Simulation summary

compound, space group, functional, Eg (r2SCANh) [eV], "Eg,dir − Eg (r2SCANh) [eV]"
Ca2MnZnSb2F2, P-4m2, r2SCANh, 1.39, 0.59
Ca2FeN2, C2/m, r2SCANh, 1.32, 0.25
trigonal LiCrS2, "P-3m1, #164", r2SCANh, 2.44, 0.08
orthorhombic BaCrTe2, "Cmcm, #63", r2SCANh, 1.48, 0.14